First-principles data

crystal	symmetry	system	method	remark	result
B-Ta2O5	C2/c	Si on O's site, on the 4e site with 2 Ta neighbours at a mean 1.91 Å	HSE06 hybrid DFT	-	r$_{min}$(Si–O), charge state q = -2 1.79 angstrom; off-center distance of the Si dopant, charge state -2 1.41 angstrom
4H-SiC	P63mc	N on C's site next to interstitial F, 4H polytype, charge +1, spin 1/2, on the quasi-cubic site of C, about Cs symmetry, nucleus: F with 2 Si at 1.63 to 2.00 Å, part of the defect, 1.95 Å from the atom with the most spin	r2SCAN on HSE06 geometries	this charge is never the stable one	net spin within the atom's Voronoi cell 0.082 electrons
silanol-terminated SiO$_2$ (α-cristobalite, (101) face) with 4.9 single ≡Si–OH sites per nm²	-	C atom (in C9H21HfO3; bonded to H, O and 2 C; one of 3 alike) of the adsorbed product of the step O-H* + Hf(OiPr)4 → O-Hf(OiPr)3* + iPrOH, adsorbate coverage of 0.61 per nm²	r2SCAN ΔSCF on r2SCAN+rVV10 geometries	its lab check passed, but had no case like this; the product may have lower forms	C 1s binding energy (referenced to the vacuum level of the adsorbate-free surface, calibrated to one measured line) 291.87 eV
formation of the FeCl⁺/Cl⁻ ion pair in electron collisions with free FeCl$_2$ molecules	-	-	B2GP-PLYP-D3(BJ)//ωB97X-D3(BJ)	not checked against measurements	thermodynamic threshold energy at 0 K 9.09 eV
gas-phase reaction Rh(CO)3 → Rh(CO)2 + CO	-	-	a collision-limit estimate on r2SCAN-D4//PBE0-D3(BJ)	not checked against measurements	upper bound on log10(k∞/s⁻¹) at 200 °C 0.5; upper bound on log10(k∞/s⁻¹) at 300 °C 3.4; upper bound on log10(k∞/s⁻¹) at 400 °C 5.5
SiH(CH$_3$)$_2$* → Si(CH$_3$)$_2$* + H* on Cu(111)	-	-	harmonic transition-state theory on rev-vdW-DF2	this method missed its lab check on barriers	log10 k$_f$(200 °C) in s⁻¹ 10.7; log10 k$_f$(300 °C) in s⁻¹ 11.3; log10 k$_f$(400 °C) in s⁻¹ 11.7; base-10 logarithm of the per-site reverse rate constant in s⁻¹ at 300 °C and unit coverages 11.6
oxygen vacancy with incorporated nitrogen near the interface between amorphous HfO$_2$ and the amorphous InGa$_3$Zn$_2$O$_8$ beneath it	-	a-HfO$_2$ side of interface 1, d = 1.0 Å	r2SCAN meta-GGA	one site in one model; includes a wider rearrangement of the stack; a lower structure may be missing; not checked against measurements	defect passivation energy, N$_2$ molecule reference, mid-gap Fermi level of amorphous InGa$_3$Zn$_2$O$_8$ (negative = energy released) 1.55 eV; E$_{reaction}$ (passivation by NH$_3$, −3/2 H$_2$) at E$_F$ = E$_{midgap}$ of a-InGa$_3$Zn$_2$O$_8$, negative for exothermic 2.54 eV
CsCl-type NiAl(110) / one sheet of 2H-TaS2 / CsCl-type NiAl(110) junction	-	stacking order bottom→top, 4:5:4 surface-cell matching, strains up to 1.4%, each layer's close-packed direction rotated by 25°, then 25°, relative to the one beneath, sheet aligned by its zigzag rows	vdW-DF-cx	the same calculation in r2SCAN missed its lab check; an idealized interface	work of adhesion (between the 2H-TaS2 and the upper NiAl) 1.39 J/m²
(Sr, Zr)-codoped w-AlN with Sr on 25% and Zr on 25% of cation sites	-	σ = 0, monodomain, single SQS configuration, Al$_{24}$Sr$_{12}$Zr$_{12}$N$_{48}$	r2SCAN+rVV10	-	clamped-ion contribution to the piezoelectric constant e33 -0.51 C/m²; ion-relaxation contribution to e33 2.50 C/m²; clamped-ion elastic modulus C33 310 GPa
Si(100)-(2×1) slab with one NH$_2$ at the same end of every dimer in a row and one H at the opposite end	-	Cl atom (bonded to Si; one of 2 alike) of intact adsorbed SiHCl3, adsorbate coverage of 0.85 per nm²	r2SCAN+rVV10	-	d(Cl–Si) 2.07 angstrom; height relative to the topmost heavy atom of the surface before adsorption 2.3 angstrom
anatase TiO2 with 1 Sr for Ti and 2 F for O in 16 formula units	-	lowest arrangement found, stress-free, space group P-4m2, the ideal anatase cell's axes a ≤ b	DFT-LDA	the same calculation in r2SCAN+rVV10 missed its lab check	soft-mode frequency ω$_s$ in the a direction 246 cm^-1; frequency of the soft mode polarized along b 246 cm^-1; frequency of the soft mode polarized along c 316 cm^-1; a-axis soft-mode contribution normalized to the a-axis ionic dielectric constant 0.20; soft-mode fraction of the ionic dielectric tensor component ε$_{ion}$,bb 0.20; soft-mode dielectric strength normalised to the sum over all polar phonons (E ∥ c) 0.42
reaction TaH3Cp2* → TaH2Cp2* + H* on Si-terminated TaSi2(10-12)	-	-	RPBE//rev-vdW-DF2	it probably has a faster way to split	reaction barrier measured from the adsorbed reactant 0.34 eV; E$_{TS}$ relative to the gas-phase reactant 0.32 eV
the reaction AlH3* + RhCl3* → AlH3Cl* + RhCl2* on Rh(111)	-	-	rev-vdW-DF2	this method puts whole depositions too far uphill	reaction energy E$_{rxn}$, non-interacting separate adsorbates -0.90 eV
H at the Rh(111)/TaN(0001) coincidence interface with Ta-terminated WC-type TaN	-	one solute per 1.00 nm² of interface, lattice-matched at 16:13 surface cells with a 13.9° twist, mismatch strain of 1.5% and 1.5% taken up by TaN	r2SCAN meta-GGA	this method missed its lab check; an idealized interface, with no sites tried inside the TaN; the host has moments that may be an artifact; the conductor would break within itself first	solute-induced change in the work of separation per solute atom in the Rice-Wang model, solute on the Rh side after fracture (negative = embrittling) -0.38 eV; change in the Griffith work of interfacial separation due to the solute (solute on the Rh fracture surface) -0.06 J/m^2
gas-phase dissociative ionization e⁻ + CF2CFCF2 → CF2=C=CF2⁺ + F + 2 e⁻	-	parent molecule: pentafluoroallyl radical	CCSD(T)//ωB97X-D3(BJ)	not checked against measurements	thermodynamic threshold energy at 0 K 12.85 eV
initially bare GaN(10-10), after adsorbing 2.0 HF per nm²	-	0.99 nm² cell	r2SCAN+rVV10	-	average Bader charge on added F atoms coordinated to 1 Ga -0.77 e; mean F-Ga bond distance for added F coordinated to 1 Ga 1.778 angstrom
the gas-phase dissociative ionization e⁻ + TaI3 → TaI2 + I⁺ + 2 e⁻	-	-	CCSD(T)//ωB97X-D3(BJ)	not checked against measurements; includes a large, rough spin-orbit shift; a ground state's spin is unsure	thermodynamic threshold energy at 0 K 13.53 eV
fragmentation pathway [RuO$_3$F]⁺ → RuO$_3$ + [F]⁺ (gas phase)	-	-	ωB97M-V//ωB97X-D3(BJ)	not checked against measurements; unsure, as CCSD(T) disagrees; the double hybrid and the other functionals disagree	energy of dissociation at 0 K 9.66 eV
elementary step W(OH)Cl$_4$* + * → WCl$_4$* + OH* on tetragonal WSi$_2$(112) with Si termination	-	-	rev-vdW-DF2	this method missed its lab check; the surface itself rearranges; a reactant or product has no intact minimum	reaction barrier measured from the adsorbed reactant 0.33 eV
Ga$_2$O$_3$ in the amorphous phase	-	O atom (bonded to 4 Ga; 2.87 Å from the defect) at an O vacancy (charge 0; the missing O was bonded to 2 Ga; nearest metals Ga at 1.3 Å, Ga at 1.6 Å, Ga at 3.0 Å, Ga at 3.5 Å and Ga at 3.7 Å)	r2SCAN meta-GGA	not checked against measurements; a learned potential made the glass; includes a lasting rearrangement of the glass; with the core hole its sign may differ	initial-state oxygen 1s core-electron binding energy minus its mean value in the film without defects 0.14 eV; O 1s binding energy shift in the initial-state approximation, relative to the same atom without the defect -0.24 eV
tetragonal ZrO$_2$ in P42/nmc with Sc at 6.25% of the cation sites, compensating O vacancies at 1.56% and non-compensating O vacancies at 3.12% of the O sites	-	fully relaxed Zr$_{30}$Sc$_2$O$_{61}$ supercell, one special quasi-random structure	r2SCAN+rVV10	not checked against measurements	orientationally averaged ε$_∞$ 5.47
disordered RuO2 layer on Ru(0001), with 3.8 OH per nm² (a model of ruthenium's native oxide) versus amorphous SiO2 with 4.1 OH per nm²	-	initial uptake of tricarbonyl(trimethylenemethane)ruthenium after the inhibitor (dimethylamino)trimethylsilane (100 Pa; a layer with a one-molecule gap in each cell wherever it stays), p$_{precursor}$ = 10 Pa	transition-state theory on optB88-vdW//r2SCAN+rVV10 (no better than guessing on published processes)	r2SCAN+rVV10 missed its lab check on sticking probabilities; first steps on ideal surfaces, not a film's selectivity; one patch of a glass that a learned potential made; the reference surface relaxed to a lower form; the slab has a lower form; this approach missed its lab check on selectivity; uptake on SiO2 is rough; uptake on oxidised Ru is rough	log10 of the uptake rate ratio, surface-oxidized Ru versus SiO$_2$, 150 °C 5.7
gas-phase reaction HfF4(thf) → HfF4 + THF	-	thf: tetrahydrofuran	r2SCAN-D4//PBE0-D3(BJ)	not checked against measurements	bond strength as the dissociation enthalpy at T = 298 K 95.4 kJ/mol
Sb occupying Si sites at the coincidence-lattice interface of tetragonal WSi$_2$(110) against Ta-terminated TaN(0001) (WC structure)	-	one solute per 0.71 nm² of interface, lattice-matched at 4:9 surface cells with a 0.2° twist, mismatch strain of 3.1% and 2.3% taken up by TaN	DFT (PBEsol)	not checked against measurements; an idealized interface, with no sites tried inside the TaN	lowest segregation energy, referenced to a substitutional site in bulk WSi$_2$ (negative values favour segregation) -0.63 eV